Q: What does r2SCAN+D3(BJ)-ATM give for BaCaLaNbO₆ (Cm) (remark: doubtful: the cell and its end members may not have kept one structure)?
A: The mixing enthalpy with respect to C2/m Ba₂LaNbO₆ and C2/m Ca₂LaNbO₆ is 15.25 meV atom⁻¹.